alpha-Al$_2$O$_3$ (space group R$\bar{3}$c, rhombohedral), Hf on the Al site (HfAl), 0 charge state, S = 1/2, symmetry close to C3
functional: DD-PBE0 on HSE06 geometries
net unpaired spin on all aluminum atoms combined: 0.04 electrons
net unpaired spin on all hafnium atoms combined: 0.63 electrons
net unpaired spin on all oxygen atoms combined: 0.33 electrons

AlN, Ge on the N site (GeN), charge state +1, S = 1, approximately Cs symmetry
functional: r²SCAN on HSE06 geometries
net unpaired spin on all aluminum atoms combined: 0.45 electrons
net unpaired spin on all germanium atoms combined: 0.92 electrons
net unpaired spin on all nitrogen atoms combined: 0.64 electrons